Computed values

Calculations on a Ga atom (bonded to 4 O; 3.03 Å from the defect) at an O vacancy (charge 0; the missing O was bonded to 2 In and 1 Zn; nearest metals Zn at 1.3 Å, In at 2.1 Å, In at 2.2 Å, Ga at 2.9 Å and Ga at 3.0 Å) in amorphous InGaZnO_x (In/Ga/Zn molar ratio 2/1/3) with LAK on r²SCAN geometries (remark: such values missed their lab check; a learned potential made the glass; the sign means little, as η is near 1) yield a ⁷¹Ga C_Q of 9.6 MHz.
Calculations on an intermediate in the gas-phase exchange of ligands between Co(CH2CHCH2)(CO)3 and Al(C2H5)3 to give Co(C2H5)(CO)3 and Al(CH2CHCH2)(C2H5)2 (singlet, with both the reactant and the product bonds) with PBE0-D3(BJ)//ωB97X-D3(BJ) (remark: not checked against measurements) yield an enthalpy minus the summed enthalpies of the isolated reactants, all at 298 K of 38.8 kJ/mol.
Calculations on atomic H on CH3-precovered (6.8 nm⁻²) Co/Si-terminated CoSi(100) (1.17 nm² surface supercell) with rev-vdW-DF2 yield a nearest-neighbour H_ads–Co_surf distance of 1.61 Å.
Calculations on the second transition state in the aqueous oxidation of the Si-C bond of Si(OH)F2-CH2SiH3 (a cluster model of SiC or SiCO) by peracetic acid (3 further explicit waters, etchant at 1 mol/L, multistep oxidation; at this point: Si-O forms and H transfer) with ωB97M-V/SMD//B3LYP-D4 yield a Si(central)–C(leaving) Wiberg index of 0.74, an IAO atomic charge at the Si centre of 1.83 e, an IAO charge on the leaving C of -1.12 e and a WBI(Si–O, forming) of 0.13.
With r2SCAN, we obtain for SiC (F-43m) (in compression along [111], other stresses relaxed) a stored elastic energy at 24% strain in compression of 1250.4 meV atom⁻¹, a stored elastic energy at 26% strain in compression of 1447.3 meV atom⁻¹ and a stored elastic energy at 28% strain in compression of 1635.7 meV atom⁻¹.
With PBE0-D3(BJ)//ωB97X-D3(BJ), we obtain for the reactant complex of the gas-phase reaction MoO2(acac)2 + C6H5OH → MoO(OC6H5)(acac)2(OH) (singlet; second reactant: a molecular model of a phenolic hydroxyl; surface modeled: an oxidised carbon mask, or a resist; acac: acetylacetonate) (remark: not checked against measurements) an enthalpy minus the summed enthalpies of the isolated reactants, all at 298 K of -52.8 kJ/mol.
With r²SCAN+rVV10, we obtain for hydroxylated m-ZrO2(001) (7.5 bridging OH nm⁻²) after exchange of 0.9 OH nm⁻² for F (surface unit cell of 1.07 nm²) (remark: from a provisional projection) a F-Zr ICOHP (avg.), added F attached to 2 Zr of -3.45 eV and an avg. F-Zr bond order from ICOBI, added F on 2 Zr of 0.37.
With DD-r²SCAN, we obtain for the (V_Ga–Al_Zn) defect complex in ZnGaInO4 (P2/m) (cation-ordered structure, total magnetic moment 1 μB for q = -1 and 0 μB for q = -2) (remark: one charge is never the lowest (negative U); the same atoms are lower as another defect; such barriers missed their lab check, and real ones can be far lower) a classical barrier for electron capture at charge state -1 (configuration-coordinate diagram) of 0.06 eV, an electron capture barrier from Marcus theory (initial charge state -1) of 0.10 eV and a hole capture barrier from Marcus theory (initial charge state -2) of 0.13 eV.
Calculations on monolayer TaOBrI in the NbOI2 structure, Br on the upper side and I on the lower side (relaxed from a polar initial structure) with r²SCAN+rVV10 (remark: this method missed its lab check; it has no polar well) yield a chain-axis polar displacement of the metal ions of 0.001 Å.
Calculations on the gas-phase dissociative ionization e⁻ + Ni(OH)(iPr-amd) → Ni(OH)⁺ + iPr-amd + 2 e⁻ (iPr-amd: N,N'-diisopropylacetamidinato) with PBE0-D3(BJ)//ωB97X-D3(BJ) (remark: not checked against measurements) yield a thermochemical reaction threshold ΔE(0 K) of 12.07 eV.
Calculations on the (V_As–C_As) defect complex in cubic GaAs (charge -1, spin 1/2, about C1 symmetry, nucleus: As with 4 Ga at 2.44 to 2.51 Å, 2.48 Å from the atom with the most spin) with PBEsol on HSE06 geometries (remark: this charge is never the stable one) yield an arsenic-75 quadrupolar coupling constant CQ of 38.9 MHz and a local spin population from Voronoi analysis of 0.057 electrons.
With detailed balance with unit sticking on rev-vdW-DF2, we obtain for surface-bound Al(CH3)2Cl on aluminum-terminated NiAl(100) (remark: this method missed its lab check on binding energies) a desorption rate constant at 200 °C, log10(k/s⁻¹) of -2.6, a desorption rate constant at 300 °C, log10(k/s⁻¹) of 0.9 and a desorption rate constant at 400 °C, log10(k/s⁻¹) of 3.4.